Calculated properties

| Compound | Case | Theory | Remark | Average high-frequency dielectric constant ε_∞ |
|---|---|---|---|---|
| tellurium-doped ZrO2 in the polar Pca2_1 phase, Te on 12.5% of cation sites | stress-free, one quasi-random Zr28Te4O64 cell | LDA | not checked against measurements | 5.83 |
| Mg-doped tetragonal (P42/nmc) ZrO2 with Mg on 3.12% of cation sites and compensating vacancies on 1.56% of O sites | clamped to the polar phase's (111) plane at +3% biaxial strain, in its own lowest orientation, one quasi-random Zr31MgO63 cell | r²SCAN+rVV10 | not checked against measurements; the tetragonal cell is distorted, and is tetragonal only on average | 4.94 |
| monoclinic (P21/c) ZrO2 with Al on 3.12% of the cation sites, Gd on 3.12% of the cation sites and compensating vacancies on 1.56% of the O sites | stress-free, one quasi-random Zr30AlGdO63 cell | PBEsol | not checked against measurements | 5.22 |
| monoclinic (P21/c) Hf0.5Zr0.5O2 with Lu on 12.5% of the cation sites and compensating vacancies on 3.12% of the O sites | stress-free, one quasi-random Hf14Zr14Lu4O62 cell | r²SCAN | not checked against measurements | 4.54 |
| tetragonal (P42/nmc) ZrO2 with Al on 6.25% of the cation sites and compensating vacancies on 1.56% of the O sites | clamped to the polar phase's (111) plane at +1% biaxial strain, in its own lowest orientation, one quasi-random Zr30Al2O63 cell | PBEsol | not checked against measurements; the tetragonal cell is distorted, and is tetragonal only on average | 5.41 |
| Gd–Ga co-doped polar o-phase Hf0.5Zr0.5O2 (Pca2_1) with Gd on 3.12% and Ga on 3.12% of cation sites, compensated by vacancies on 1.56% of O sites | stress-free, one quasi-random Hf15Zr15GdGaO63 cell | LDA | not checked against measurements | 5.27 |
| P21/c monoclinic phase of Hf0.5Zr0.5O2 with Gd dopants at 18.8% of cation sites and charge-neutralizing O vacancies at 4.69% of sites | stress-free, one quasi-random Hf13Zr13Gd6O61 cell | LDA | not checked against measurements | 4.94 |
| titanium-doped ZrO2 in the polar Pca2_1 phase, Ti on 25% of cation sites | stress-free, one quasi-random Zr24Ti8O64 cell | PBEsol | not checked against measurements | 6.04 |
| tetragonal (P42/nmc) Hf0.5Zr0.5O2 doped with 12.5 at.% Ti (cation basis) | clamped to the polar phase's (001) plane at +2% biaxial strain, in its own lowest orientation, one quasi-random Hf14Zr14Ti4O64 cell | LDA | not checked against measurements; the tetragonal cell is distorted, and is tetragonal only on average | 5.45 |
| P21/c monoclinic phase of Hf0.5Zr0.5O2 with Ca dopants at 3.12% of cation sites and charge-neutralizing O vacancies at 1.56% of sites | stress-free, one quasi-random Zr16Hf15CaO63 cell | HSE06 | not checked against measurements | 4.33 |
| polar orthorhombic (Pca21) Hf0.5Zr0.5O2 with Mn on 6.25% of the cation sites and compensating vacancies on 3.12% of the O sites | stress-free, one quasi-random Hf15Zr15Mn2O62 cell | HSE06 | not checked against measurements | 4.48 |
| Ga-doped tetragonal (P42/nmc) Hf0.5Zr0.5O2 with Ga on 6.25% of cation sites and compensating vacancies on 1.56% of O sites | clamped to the polar phase's (111) plane at -1% biaxial strain, in its own lowest orientation, one quasi-random Hf15Zr15Ga2O63 cell | PBEsol | not checked against measurements; the tetragonal cell is distorted, and is tetragonal only on average | 5.28 |
| Y/Ta co-doped tetragonal ZrO2 (P42/nmc) with 6.25% Y and 6.25% Ta on the cation sites | clamped to the polar phase's (001) plane at -2% biaxial strain, in its own lowest orientation, one quasi-random Zr28Y2Ta2O64 cell | r²SCAN+rVV10 | not checked against measurements | 5.07 |
| ZrO2 with the monoclinic P21/c structure and dual cation substitution by Al (6.25%) and V (6.25%) | stress-free, one quasi-random Zr28Al2V2O64 cell | HSE06 | not checked against measurements | 4.55 |
| ZrO2 with the monoclinic P21/c structure and dual cation substitution by Sr (3.12%) and Ta (6.25%) | stress-free, one quasi-random Zr29Ta2SrO64 cell | r²SCAN+rVV10 | not checked against measurements | 4.91 |
| P21/c monoclinic ZrO2 with 6.25% Gd and 3.12% Ce cation-site substitution and 1.56% compensating O-site vacancies | stress-free, one quasi-random Zr29Gd2CeO63 cell | r²SCAN+rVV10 | not checked against measurements | 4.90 |
| tetragonal-phase ZrO2 (P42/nmc) with substitutional nitrogen on 3.12% of the anion sublattice and 1.56% of oxygen sites left empty as compensating vacancies | clamped to the polar phase's (111) plane at 0% biaxial strain, in its own lowest orientation, Zr32O61N2 cell | r²SCAN+rVV10 | not checked against measurements | 5.21 |
| 50 cation% Zr-substituted m-phase HfO2 (P21/c) with sequential dopant filling of contiguous cation layers stacked along the a direction of the polar phase | stress-free, Hf16Zr16O64 cell | HSE06 | not checked against measurements | 4.39 |
| monoclinic (P21/c) ZrO2 with Al on 12.5% of the cation sites and compensating vacancies on 3.12% of the O sites, with the dopants filling adjacent cation planes in turn, normal to the polar phase's a axis | stress-free, Zr28Al4O62 cell | r²SCAN+rVV10 | not checked against measurements | 4.66 |
| Gd-doped tetragonal (P42/nmc) ZrO2 with Gd on 6.25% of cation sites and compensating vacancies on 1.56% of O sites | clamped to the polar phase's (001) plane at -1% biaxial strain, in its own lowest orientation, one quasi-random Zr30Gd2O63 cell | r²SCAN+rVV10 | not checked against measurements | 5.04 |
| Be-doped tetragonal (P42/nmc) ZrO2 with Be on 6.25% of cation sites and compensating vacancies on 3.12% of O sites | stress-free, one quasi-random Zr30Be2O62 cell | r²SCAN | not checked against measurements | 4.90 |
| 6.25 cat.% Si-doped tetragonal ZrO2 (P42/nmc) with 3.12% uncompensated O vacancies per O site | stress-free, one quasi-random Zr30Si2O62 cell | LDA | not checked against measurements | 5.99 |
| Hf0.5Zr0.5O2 in the monoclinic P21/c phase, V substituting on 12.5% of cation sites and N on 6.25% of anion sites | stress-free, one quasi-random Hf14Zr14V4O60N4 cell | r²SCAN+rVV10 | not checked against measurements | 5.10 |
| Bi-doped tetragonal (P42/nmc) ZrO2 with Bi on 6.25% of cation sites and compensating vacancies on 1.56% of O sites | stress-free, one quasi-random Zr30Bi2O63 cell | LDA | not checked against measurements | 5.71 |